{"formula": "Ag3CuZn12", "sg": "P4/mmm", "case": "substitutional cadmium impurity at the zinc site (Cd_Zn) (site 2 of 5), with 8.33% cadmium", "xc": "LAK", "DOS within ~0.4 eV of EF [states/eV per atom]": 0.241}
{"formula": "Y2Ge3(001) surface", "sg": "Immm", "case": "film thickness 12.5 Å", "xc": "DFT-PBEsol", "DOS within ~0.2 eV of EF [states/eV per atom]": 0.625}
{"formula": "WO2", "sg": "Fm-3m", "case": "(110) surface, 3.5 Å film", "experimental value": "WO2 (P21/c): work function = 4.95 eV", "xc": "DFT-PBEsol", "work function Φ [eV]": 3.8}
{"formula": "Ta5NbAs3P3", "sg": "P3m1", "xc": "TM", "DOS within ~0.4 eV of EF [states/eV per atom]": 0.209}
{"formula": "MgLa2Zn", "sg": "Fm-3m", "case": "neutral Zn-on-Mg antisite, 32-atom cell, from the pure elements", "xc": "hybrid DFT (HSE06)", "remark": "doubtful: it includes the strain energy of another functional's geometry", "ΔEf [eV]": -0.5}
{"formula": "BaMo2F8(010) surface", "sg": "Immm", "case": "film thickness 8.3 Å", "xc": "WC", "remark": "not the ground state", "electron affinity (EA) [eV]": 3.8}
{"formula": "La6AsP2Se3", "sg": "C2/m", "case": "neutral helium interstitial (He_i), 36-site supercell, all Δμ = 0 relative to the elemental phases", "xc": "DFT-PBEsol", "ΔEf [eV]": 1.3}
{"formula": "Ca3Mg2Ag", "sg": "C2/m", "case": "neutral magnesium on the calcium site (Mg_Ca) (next to 3 Ag, 6 Ca and 5 Mg), 36-site supercell, all Δμ = 0 relative to the elemental phases", "xc": "r2SCAN+rVV10", "ΔEf [eV]": 0.3}
{"formula": "CsHSe", "sg": "R3m", "case": "substitutional antimony impurity at the selenium site (Sb_Se), 1 of 16 replaced", "xc": "DFT-PBEsol", "substitutional energy [eV]": 2.5}
{"formula": "Ag15In4Bi", "sg": "P4/mmm", "case": "neutral missing indium atom (v_In) (site 2 of 2), 40-site supercell, all Δμ = 0 relative to the elemental phases", "xc": "DFT (r2SCAN)", "ΔEf [eV]": 0.8}
{"formula": "Y4SnPTe2", "sg": "P2/m", "case": "neutral P-on-Te antisite (site 2 of 2), 32-atom cell", "xc": "DFT (r2SCAN)", "DOS within ~0.4 eV of EF [states/eV per atom]": 0.269}
{"formula": "CaNiCu4", "sg": "P-6m2", "case": "substitutional magnesium impurity at the calcium site (Mg_Ca), with 25% magnesium", "xc": "GAM", "DOS within ~0.4 eV of EF [states/eV per atom]": 0.428}
{"formula": "Mg3HfPd4", "sg": "P4/mmm", "case": "neutral Mg-on-Pd antisite (next to 8 Mg and 6 Pd), 32-atom cell", "xc": "BEEF-vdW", "DOS within ~0.4 eV of EF [states/eV per atom]": 0.496}
{"formula": "Ga3As2Sb(110) surface", "sg": "Cmc2_1", "case": "film thickness 12.1 Å", "xc": "DFT (LDA)", "electron affinity (EA) [eV]": 4.2}
{"formula": "La8PtPd5", "sg": "I-4", "case": "neutral missing palladium atom (v_Pd) (site 1 of 2), 28-site supercell, all Δμ = 0 relative to the elemental phases", "xc": "MACE-MPA-0 (machine-learned potential)", "ΔEf [eV]": 1.9}
{"formula": "Ba2CuN2", "sg": "I4/mmm", "case": "substitutional rubidium impurity at the barium site (Rb_Ba), 1 of 10 replaced", "xc": "hybrid DFT (HSE06)", "substitutional energy [eV]": 2.7}
{"formula": "zircon (ZrSiO4)", "case": "substitutional lithium impurity at the silicon site (Li_Si), 1 of 6 replaced", "experimental value": "undoped ZrSiO4 (body-centred tetragonal, I41/amd): band gap = 6.5 eV (approximate)", "xc": "DFT (LDA)", "calculated largest gap near EF [eV]": 3.974, "calculated ε(lowest unoccupied) − ε(highest occupied) [eV]": 0.000}
{"formula": "Ga3Al2P3Sb2", "sg": "Cm", "case": "S substituting for P (site 2 of 2), 1 in 9", "xc": "DFT (r2SCAN)", "a [Å]": 6.990, "lattice constant b [Å]": 20.27, "c [Å]": 4.114, "average distance from the impurity site to the 4 nearest atoms [Å]": 2.482, "relative change in mean atomic volume [%]": 0.389}
{"formula": "Ti12AgIn3", "sg": "P4/mmm", "xc": "DFT (r2SCAN)", "DOS within ~0.4 eV of EF [states/eV per atom]": 1.248}
{"formula": "Hf3Mn2Pd(110) surface", "sg": "P4/mmm", "case": "film thickness 6.7 Å", "xc": "HSEsol", "magnetic moment [μB per atom]": 0.7}
{"formula": "In7GaAs8", "sg": "Cm", "case": "Cd substituting for In (site 4 of 5), 7.14% Cd", "xc": "r2SCAN+D3(BJ)", "calculated ε(lowest unoccupied) − ε(highest occupied) [eV]": 0.000}
{"formula": "Tl2SnF2Br2Cl2", "sg": "C2/m", "xc": "r2SCAN+rVV10", "electron effective mass [mₑ]": 0.71}
{"formula": "Ti2Ru3Ga(10-10) surface", "sg": "P-3m1", "case": "film thickness 11.1 Å", "xc": "rev-vdW-DF2", "remark": "doubtful: it includes the strain energy of another functional's geometry", "γ_surf [J m⁻²]": 2.8}
{"formula": "Li2GeZrSe4", "sg": "P2/m", "case": "substitutional phosphorus impurity at the selenium site (P_Se) (next to 2 Ge, 3 Li and 1 Zr), with 6.25% phosphorus", "xc": "BEEF-vdW", "calculated ε(lowest unoccupied) − ε(highest occupied) [eV]": 0.000}
{"formula": "Cr2Pd6Ni", "sg": "Fmmm", "xc": "DFT-PBEsol", "remark": "not the ground state; without LO-TO splitting", "ω_max(Γ) [cm^-1]": 261}
{"formula": "weberite-type Na2NiGaF7", "case": "substitutional zinc impurity at the sodium site (Zn_Na) (site 1 of 2), 1 of 8 replaced", "xc": "DFT (r2SCAN)", "remark": "not the ground state", "a [Å]": 7.118, "lattice constant b [Å]": 10.35, "c [Å]": 7.333, "relative change in mean atomic volume [%]": 0.699}
{"formula": "Ba3CaNi", "sg": "R-3m", "case": "substitutional zinc impurity at the nickel site (Zn_Ni), 1 of 7 replaced", "xc": "DFT (r2SCAN)", "substitutional energy [eV]": -0.2}
{"formula": "KTe", "sg": "P63/mmc", "case": "(11-20) surface, 5.6 Å film", "xc": "DFT-PBEsol", "calculated min. direct gap [eV]": 0.947}
{"formula": "Th2Tl2Au2Se5S", "sg": "Amm2", "xc": "DFT-PBEsol", "E_f [eV atom⁻¹]": -1.0}
{"formula": "CaSn2S5", "sg": "Pmmn", "case": "neutral missing calcium atom (v_Ca), 32-atom supercell", "xc": "GW (G0W0 from r2SCAN)", "calculated ε(lowest unoccupied) − ε(highest occupied) [eV]": 0.646}
{"formula": "CdSnO3", "sg": "R3c", "xc": "MACE-MPA-0 (machine-learned potential)", "GH [GPa]": 66.93, "VRH-averaged elastic modulus E [GPa]": 174.3, "C11 [GPa]": 273.7, "C12 [GPa]": 130.4, "C13 [GPa]": 96.58, "C33 [GPa]": 176.0}
{"formula": "ordered Ta0.75Nb0.25P", "sg": "Pmm2", "xc": "HSE12s", "DOS within ~0.4 eV of EF [states/eV per atom]": 0.124}